Simulation summary

| Crystal | Space group | System | Method | Result | lab value |
|---|---|---|---|---|---|
| Bi₁₂GeO₂₀ | I-4 | (130) surface | DFT-r2SCAN | ionization energy 4.94 eV | - |
| Gd₂O₂Te | I4/mmm | - | DFT-HSE06 | calculated least direct gap 2.33 eV; calculated band gap with spin-orbit coupling 1.96 eV | - |
| Pt₂MgBaO₆ | P6₃/mcm | - | DFT-r2SCAN | magnetic moment 0.00 μB per atom | - |
| GeTe | P6₃mc | - | r2SCAN+rVV10 | formation energy 0.09 eV per atom | GeTe (R3m): formation enthalpy = -7.8 kcal/mol (298 K) |
| MgAs2O6 | P-31m | - | DFT-r2SCAN | formation energy -1.77 eV per atom | - |
| Si₂B₇P₇ | R3m | - | DFT-r2SCAN | static dielectric constant 9.7 | - |
| Cu₂Mg₂Ca₃Sb₄ | P-3m1 | gap: own, wavelength: 589, thickness: 500 | r2SCAN with spin-orbit coupling | calculated excess of the least direct gap over the band gap with spin-orbit coupling 0.78 eV; calculated height of the onset of absorption above the band gap with spin-orbit coupling 1.09 eV; refractive index at 589 nm with spin-orbit coupling 4.84; birefringence at 589 nm with spin-orbit coupling 0.208 | - |
| Be₂GeO₄ | Pc | - | DFT-r2SCAN | bulk modulus 132 GPa | - |
| SnSe2 | R-3m | - | r2SCAN+rVV10 | shear modulus 19 GPa; Young's modulus 48 GPa | - |
| Zn3GeP2Se2 | Pm | - | Boltzmann equation in r2SCAN+rVV10 | share of the lattice thermal conductivity that is tunnelling between modes at 300 K by the Boltzmann equation in r2SCAN 0.73 %; mean width of the phonons, as a share of their frequency, at 300 K by the Boltzmann equation in r2SCAN 0.99 % | - |
| V₁₁Ti₂Ga₁₁O₄₈ | P1 | - | DFT-HSE06 | calculated band gap 3.36 eV | - |
| MoGeSi | P3₂12 | temperature: 300 | Boltzmann equation in r2SCAN | mean lattice thermal conductivity in r2SCAN at 300 K 9.7 W/(m K); lattice thermal conductivity in its worst direction at 300 K by the Boltzmann equation in r2SCAN 8.55 W/(m K); ratio of the best direction's lattice thermal conductivity to the worst's at 300 K by the Boltzmann equation in r2SCAN 1.41; mean width of the phonons, as a share of their frequency, at 300 K by the Boltzmann equation in r2SCAN 0.74 %; share of the lattice thermal conductivity that is tunnelling between modes at 300 K by the Boltzmann equation in r2SCAN 2.11 % | - |
| SnPtO₄ | I4/m | - | DFT-HSE06 | calculated least direct gap 3.32 eV | - |
| B₄As₃P | P-43m | - | DFT-HSE06 | calculated least direct gap 1.96 eV; calculated band gap with spin-orbit coupling 1.76 eV; density 4.75 g/cm³; energy above competing phases 28 meV/atom | - |
| Sc₄ZnGe₃O₄ | P-4m2 | (102) surface | DFT-PBEsol | surface energy 0.95 J/m² | - |
| Cd₂HgTe₃ | Cmc2₁ | temperature: 600, bands: hse06, carriers: holes, doping: 19 | r2SCAN's bands fitted to HSE06's (with spin-orbit coupling) | band gap of the bands used, in HSE06 with spin-orbit coupling 0.76 eV | - |
| TiGeVO₆ | Pna2₁ | - | r2SCAN+U | bulk modulus 240 GPa | - |
| ZrSrN₂ | R-3m | temperature: 300, bands: hse06, carriers: electrons, doping: 19 | strained cells' stresses (r2SCAN) | longitudinal modulus, as AMSET was given it 318 GPa | - |
| Bi3Ti3O11 | P2/c | - | DFT-r2SCAN | formation energy -2.32 eV per atom | - |
| VAuO₃ | Imma | - | DD-r2SCANH with spin-orbit coupling | excess of the least direct gap over the band gap by DD-r2SCANH 0.02 eV | - |
| FeAl2P3O12 | R-3c | temperature: 300 | Boltzmann equation in PET-OMat, on a structure that the potential relaxed and DFT didn't | mean lattice thermal conductivity at 300 K by the Boltzmann equation in a learned potential 6.17 W/(m K); lattice thermal conductivity in its best direction at 300 K by the Boltzmann equation in a learned potential 6.33 W/(m K); lattice thermal conductivity in its worst direction at 300 K by the Boltzmann equation in a learned potential 5.85 W/(m K); ratio of the best direction's lattice thermal conductivity to the worst's at 300 K by the Boltzmann equation in a learned potential 1.08; mean lattice thermal conductivity with one isotope of each element at 300 K by the Boltzmann equation in a learned potential 6.18 W/(m K); mean width of the phonons, as a share of their frequency, at 300 K by the Boltzmann equation in a learned potential 1.88 % | - |
| Sc₅LuTl₂Te₁₀ | Pm | - | Boltzmann equation in r2SCAN | share of the lattice thermal conductivity that is tunnelling between modes at 300 K by the Boltzmann equation in r2SCAN 31.01 %; ratio of the best direction's lattice thermal conductivity to the worst's at 300 K by the Boltzmann equation in r2SCAN 3.06; lattice thermal conductivity in its worst direction at 300 K by the Boltzmann equation in r2SCAN 0.23 W/(m K); mean width of the phonons, as a share of their frequency, at 300 K by the Boltzmann equation in r2SCAN 4.93 %; mean lattice thermal conductivity in r2SCAN at 300 K 0.41 W/(m K) | - |
| SrLaRhTiO6 | P21 | - | revTPSS | density 6.48 g/cm³ | - |
| GaHg₂MgCuTe₅ | C222₁ | - | r2SCAN+rVV10 | formation energy -0.37 eV per atom | - |
| Al₃Ru | I4/mmm | (103) surface | DFT-r2SCAN | work function 4.27 eV | - |
| KBa11Ru3OsH24O3F | Pm | - | DFT-r2SCAN | formation energy -1.01 eV per atom | - |
| ordered Mg₀.₇₅Zn₀.₂₅S | P3m1 | - | DFT-HSE06 | magnetic moment 0.00 μB per atom | - |
| Fe3Co2NiSi2 | P42/mcm | - | DFT-r2SCAN | shear modulus 106 GPa; Young's modulus 273 GPa | - |
| WSi4As2P4 | P-6m2 | - | rev-vdW-DF2 | magnetic moment 0.00 μB per atom | - |
| Bi₂Ag₄O₅ | Pnna | - | r2SCAN+rVV10 | density 8.79 g/cm³; energy above competing phases 7 meV/atom; cohesive energy 3.61 eV/atom | - |
| CoZn₃S₄ | P-43m | (100) surface | DFT-r2SCAN | surface energy 0.81 J/m² | - |
| Mo₄TaTiSc₄C₁₀ | R3m | - | DFT-r2SCAN | formation energy -0.56 eV per atom | - |